Within ωB97M-V/SMD//B3LYP-D4, the reaction Si(OSiH3)3-OH + HF + HCl (aq, Si-O cleavage, SiO2 cluster model) (associative route in 1 M pre-associated etchant with 3 extra explicit solvent waters) (remark: this method missed its lab check) is found to have a G(reactant complex) − G(separated reactants) at 25 °C of 23.4 kJ/mol, a ΔG at 25 °C from the separated reactants to the first transition state (Si–F bond formation with hydrogen transfer) of 63.4 kJ/mol, a relative Gibbs energy of intermediate 1 (adduct, 25 °C, separated reactants = 0) of 45.5 kJ/mol, a relative free energy at 25 °C of the adduct formed as the second intermediate, with the sum of the isolated reactants set to zero of 40.4 kJ/mol, an Int3 adduct free energy vs. free reactants (25 °C) of 40.3 kJ/mol and a free energy of the adduct INT4 relative to the isolated reactants at 25 °C of 32.2 kJ/mol.
Within LC-ωPBE-D3(BJ)/SMD//B3LYP-D4, the aqueous cleavage of the Si-H bond of Si(OSiH3)2(SiH3)-H (a cluster model of silicon's native oxide) by F⁻ (1 M etchant, 3 more waters treated explicitly, associative channel) (remark: this method missed its lab check) is found to have a G(reactant complex) − G(separated reactants) at 25 °C of 29.5 kJ/mol, a relative Gibbs energy of the intermediate adduct (25 °C, separated reactants taken as zero) of 30.2 kJ/mol, a Gibbs free energy ΔG at 25 °C of the second transition state, in which the Si–H bond breaks and hydrogen is transferred, referenced to infinitely separated reactants of 77.0 kJ/mol and a ΔG(separated reactants → product complex) at 25 °C of -51.2 kJ/mol.
Within ωB97M-V/SMD//B3LYP-D4, the aqueous cleavage of the Si-O bond of Si(OCH3)2(CH2OC(O)(C(CH3)(=CH2)))-OCH3 by OH⁻ (1 M etchant, 3 more waters treated explicitly, associative channel) (remark: this method missed its lab check) is found to have a G(reactant complex) − G(separated reactants) at 25 °C of 29.8 kJ/mol, a ΔG‡(TS1) vs. separated reactants (Si–O formation, 25 °C) of 54.2 kJ/mol, a relative Gibbs energy of the intermediate adduct (25 °C, separated reactants taken as zero) of 4.4 kJ/mol, a relative Gibbs energy of TS2 at 25 °C (Si-O cleavage and 2 H transfers, separated reactants set to zero) of 36.0 kJ/mol and a ΔG(separated reactants → product complex) at 25 °C of -22.6 kJ/mol.
the aqueous oxidation of the Si-Si bond of Si(SiH3)(CH3)(OH)-SiH3 (a cluster model of silicon with carbon) by HO2⁻ (3 additional explicit water molecules, 1 M etchant, stepwise oxidation) was studied in DLPNO-CCSD(T)/CBS//B3LYP-D4 plus ωB97M-V/SMD solvation (remark: this method missed its lab check), where its G(reactant complex) − G(separated reactants) at 25 °C equals -10.1 kJ/mol, its ΔG‡(TS1) vs. separated reactants (Si–O formation, 25 °C) equals 32.9 kJ/mol, its relative Gibbs energy of the intermediate adduct (25 °C, separated reactants taken as zero) equals 21.3 kJ/mol, its Gibbs free energy of TS2 (Si–O formation, Si–Si and O–O cleavage, H transfer) relative to the separated reactants at 25 °C equals 23.1 kJ/mol and its ΔG(separated reactants → product complex) at 25 °C equals -550.7 kJ/mol.
the aqueous reaction between the OH⁻ anion and Si(CH2SiH3)2F-CH2SiH3 (a cluster analogue of SiC or SiCO) that breaks the Si–C linkage (1 M etchant, 3 more waters treated explicitly, associative channel) was studied in ωB97M-V/C-PCM//B3LYP-D4 (remark: this method missed its lab check), where its G(reactant complex) − G(separated reactants) at 25 °C equals 44.3 kJ/mol, its ΔG‡(TS1) vs. separated reactants (Si–O formation, 25 °C) equals 49.6 kJ/mol, its relative Gibbs energy of the intermediate adduct (25 °C, separated reactants taken as zero) equals 17.1 kJ/mol, its Gibbs energy at 25 °C of the second transition state, where the Si–C bond is cleaved and hydrogen is transferred, referenced to infinitely separated reactants equals 94.7 kJ/mol and its ΔG(separated reactants → product complex) at 25 °C equals -91.0 kJ/mol.
Ti-O bond breaking by HF2⁻(aq) in TiO2 modeled as a TiF3-OTi(OH)3 cluster (pathway with the entering group first bound to the metal, at 1 M etchant with 3 more explicit waters) was studied in PBE0-D3(BJ)/SMD//B3LYP-D4 (remark: this method missed its lab check; includes the metal's uptake of water; the metal may hold too few waters; forms with a further bridge, which can be much lower, were left out), where its G(reactant complex) − G(separated reactants) at 25 °C equals -29.6 kJ/mol, its ΔG at 25 °C from the separated reactants to the first transition state (Ti–F bond formation with hydrogen transfer) equals -4.3 kJ/mol, its free energy of intermediate 1 (bond not yet cleaved, new ligand other than water bound to the metal) at 25 °C with respect to the separated reactants equals -47.1 kJ/mol, its G(TS2) − G(separated reactants) for the Ti–F bond-forming and H-transfer step at 25 °C equals -24.5 kJ/mol, its ΔG(IM2) relative to isolated reactants (bond unbroken, new metal-bound group other than H₂O, T = 25 °C) equals -59.6 kJ/mol and its Gibbs free energy of TS3 (H transfer) relative to the separated reactants at 25 °C equals -51.4 kJ/mol.
attack by H2O2, with retention of its O–O bond, that ruptures the Y–O bond of an YCl2(H2O)-OY(OH)2(H2O) cluster representing Y2O3 in aqueous medium (pathway with the entering group first bound to the metal, at 1 M etchant with 3 more explicit waters) was studied in LC-ωPBE-D3(BJ)/SMD//B3LYP-D4 (remark: this method missed its lab check; includes the metal's uptake of water; the metal may hold too few waters; forms with a further bridge, which can be much lower, were left out), where its G(reactant complex) − G(separated reactants) at 25 °C equals -80.1 kJ/mol, its ΔG‡(TS1) vs. separated reactants (Y–O formation, 25 °C) equals -50.2 kJ/mol, its free energy of intermediate 1 (bond not yet cleaved, new ligand other than water bound to the metal) at 25 °C with respect to the separated reactants equals -77.0 kJ/mol, its ΔG(IM2) relative to isolated reactants (bond unbroken, new metal-bound group other than H₂O, T = 25 °C) equals -86.0 kJ/mol, its free energy at 25 °C of the third activated complex (2 hydrogen transfers) with the separated reactants taken as zero equals -55.0 kJ/mol and its Gibbs free energy at 25 °C of the 3rd intermediate (bond uncleaved, newly coordinated non-aqua ligand on the metal) minus that of the isolated reactants equals -54.6 kJ/mol.
Within ωB97M-V/C-PCM//B3LYP-D4, the aqueous oxidation of the Si-Si bond of SiH3-SiH3 (a cluster model of silicon) by peracetic acid with HF (3 extra explicit H2O, preassociated etchant at 1 mol/L, concerted oxidation) (remark: this method missed its lab check) is found to have a G(reactant complex) − G(separated reactants) at 25 °C of 37.7 kJ/mol, a Gibbs energy of the transition state relative to the separated reactants (2 Si-O bonds form, Si-Si breaks, O-O breaks and 4 H transfers, 25 °C) of 127.8 kJ/mol and a ΔG(separated reactants → product complex) at 25 °C of -481.1 kJ/mol.